* PdRhAs [#129], (100)-oriented surface, thickness t = 9.6 Å: HISS (remark: doubtful: it includes the strain energy of another functional's geometry) specific surface energy 1.47 J/m2
* NiPt3AgFe5 [#25]: HISS DOS within ~0.4 eV of EF 0.281 states/eV per atom, DOS spin polarization near EF -36.69 %, maximum atom-resolved spin moment 3.534 Bohr magnetons
* LaNi2SbN [Cmcm], (100) surface, 7.5 Å film: r2SCAN meta-GGA specific surface energy 1.20 J/m2
* Ni2YbP2 [#69]: MACE-MPA-0 (machine-learned potential) C44 85.36 GPa, Poisson's ratio (Hill) 0.270, longitudinal sound speed in the polycrystalline material 5.186 km/s, transverse sound velocity vt of the polycrystalline aggregate 2.913 km/s, Debye temperature derived from elastic moduli 400.4 K
* InP, (100)-cut slab, roughly 14 Å in thickness, outermost P sites occupied by As: HISS calculated VBM–CBM gap 1.88 eV
* Hf3Mg5 [#123], (110)-oriented surface, thickness t = 6.6 Å: PET-OMat-S (machine-learned potential) specific surface energy 1.12 J/m2
* 2H-YCuO2 [P63/mmc], Cd substituting for Cu, 1 in 8: r2SCAN0 calculated widest gap in the density of states around EF 1.885 eV, calculated energy gap between occupied and unoccupied states 1.471 eV, total magnetization of the cell 1 Bohr magnetons, maximum atom-resolved spin moment 0.212 Bohr magnetons; vs experimental value: undoped YCuO2 (phase not stated): optical gap = 3.5 eV
* beta-Al9Mn3Si, vanadium substituting for Mn, 1 of 6 replaced: r2SCAN+rVV10 (remark: doubtful: the moment doesn't fit the electron count, so bands are partly filled on this k-mesh) total magnetization of the cell 8.451 Bohr magnetons, maximum atom-resolved spin moment 2.029 Bohr magnetons
* WNbTa2C3 [#160], (11-20)-oriented surface, thickness t = 4.6 Å: GGA-PBEsol DOS within ~0.2 eV of EF 0.498 states/eV per atom
* Ga3InP3As [#160], (11-20)-oriented surface, thickness t = 7.9 Å: r2SCAN+D4 valence band maximum below the vacuum level 5.44 eV
* Bi2GaHf6 [#189], (10-10)-oriented surface, thickness t = 19.7 Å: HSE12s (remark: doubtful: it includes the strain energy of another functional's geometry) specific surface energy 1.51 J/m2
* Ga6P3As2Sb [#6], neutral Ga vacancy (site 1 of 6), supercell size: 24 atoms, reference: pure elements: SevenNet-l3i5 (machine-learned potential) energy of formation 2.79 eV
* AlSc3N4 [#215]: DFT-LDA modulus of rigidity (Hill average) 51.01 GPa, Young's modulus E in the Hill approximation 138.8 GPa, AlN–ScN mixing energy (F-43m endmembers as reference) 75.84 meV atom⁻¹, Poisson's ratio (Hill) 0.360, longitudinal sound speed in the polycrystalline material 8.163 km/s, transverse sound velocity vt of the polycrystalline aggregate 3.814 km/s
* AlNi6Mo [#123], neutral Mo-on-Al antisite defect, supercell size: 32 atoms, reference: pure elements: MACE-MPA-0 (machine-learned potential) energy of formation 2.64 eV
* Ti3Si5C8 [#160]: r2SCAN meta-GGA one-third of the trace of the high-frequency dielectric tensor 10.45, static refractive index n(0) averaged over directions 3.232
* Au5Pt [#65], (010)-oriented surface, thickness t = 6.0 Å: GGA-PBEsol DOS within ~0.2 eV of EF 0.310 states/eV per atom
* ZnMgSiGeO6 [#8]: vdW-DF2 me* 0.26 m_e
* Al8AsP3Sb4 [#5]: HSE06 hybrid DFT average distance from As to its 4 nearest neighbors 2.463 angstrom, average distance from P to its 4 nearest neighbors 2.396 angstrom
* In7Pd2Ca [#139], neutral In-on-Pd antisite defect, supercell size: 30 atoms, reference: pure elements: HSE06 hybrid DFT (remark: doubtful: it includes the strain energy of another functional's geometry) energy of formation 2.10 eV
* Al3Ga3As5Sb [#6], neutral As vacancy (site 2 of 5), cell size N_atoms = 24: GGA-PBEsol calculated energy gap between occupied and unoccupied states 0.000 eV
* CaInF6 [Fm-3m]: r2SCAN meta-GGA a-axis length 8.624 angstrom, mass density 2.784 g/cm^3, mean nearest-neighbor separation 2.091 angstrom, shortest interatomic distance 2.070 angstrom
* LaAg2Sn2 [I4/mmm], (100) surface, 4.5 Å film: r2SCAN+SOC calculated VBM–CBM gap 0.00 eV
* MoW4Nb2Ta [#47], Ti substituting for Nb, 1 of 8 replaced: HSE06 hybrid DFT substitutional energy 0.26 eV
* AlPd6La2 [#164]: GGA-PBEsol (remark: without LO-TO splitting) ω_max(Γ) 384 cm^-1